DFT (PBEsol) gives Ba2UCuO6 [I4/m] a lattice constant a of 5.697 Å, a lattice constant c of 8.963 Å, a density of 7.674 g/cm³ and a mean distance to the nearest neighbour of 2.161 Å.

r2SCAN meta-GGA predicts that monoclinic LaYTa2O8 (lanthanum yttrium tantalum oxide) [C2, #5] (+2% isotropic strain within the (001) plane) (remark: doubtful) has a mean electron effective mass of 1.55 m_e.

DFT (PBEsol) gives tetragonal CaMgSn2P4 (calcium magnesium tin phosphide) [I-4, #82] a mean electron effective mass of 0.16 m_e.

r²SCAN+rVV10 predicts that Ge2HfSe2Te2 [C2/m] has a density of states within about 0.2 eV of the Fermi level of 0.046 states/eV per atom.

SCAN gives tetragonal Al4GaN4As [I-4m2, #119] a volume of 12.4 Å³/atom.

HSE06 hybrid DFT predicts that monoclinic silicon (Si) [C2/m, #12] (+3.6% isotropic strain within the (010) plane) has a lowest optical phonon at the zone centre (negative if imaginary) of 115.5 cm⁻¹.

HSE12 predicts that monoclinic C4H6N2Te3 [P2_1/c, #14] has a computed smallest direct gap of 2.633 eV and a hole mass (harmonic mean over directions) of 1.590 m_e.

r2SCAN meta-GGA gives tetragonal Ru-Ni compound RuNi8 [I4/mmm, #139] a net magnetic moment of 0.83 μB/atom.

HSE06 hybrid DFT predicts that tetragonal CuAgHgSnTe4 [I-4, #82] (+1.5% isotropic strain within the (001) plane) has a computed smallest direct gap of 0.158 eV.

r²SCAN+SOC predicts that UCoGa5 [P4/mmm] (+3% uniaxial strain along [001], other dimensions held) has a density of states within about 0.2 eV of the Fermi level of 0.740 states/eV per atom, an energy relative to the unstrained cell of 9.809 meV/atom and a uniaxial stress, positive in tension of 5.934 GPa.

r2SCAN meta-GGA predicts that orthorhombic Ni-Cu-In compound Ni2CuIn5 [Imm2, #44] (under 16 GPa pressure) has a volume of 16.6 Å³/atom.

HSE06 hybrid DFT gives rhombohedral BaLi4As2 (barium lithium arsenide) [R-3m, #166] a mean electron effective mass of 0.41 m_e.

SOGGA predicts that Se [C2/c] has a hole mass (harmonic mean over directions) of 0.476 m_e. Experimentally, Se (trigonal, P3121) has a hole mass of 1.4 m_e (density-of-states).

HSE06 hybrid DFT gives rhombohedral silver orthoarsenate (Ag3AsO4) [R3c, #161] ([11-20] axis strained uniaxially by -1%) (remark: doubtful) an energy relative to the unstrained cell of 0.219 meV/atom and a uniaxial stress, positive in tension of -0.417 GPa.

r2SCAN meta-GGA predicts that SrPdCl6 [R-3] has a shear modulus (Hill average) of 10.06 GPa, a Young's modulus (Hill average) of 26.76 GPa, an elastic constant C11 of 39.89 GPa, an elastic constant C12 of 16.39 GPa and an elastic constant C13 of 19.64 GPa.

HSE06 hybrid DFT gives Sc6In2N [Fm-3m] a density of states within about 0.2 eV of the Fermi level of 0.729 states/eV per atom.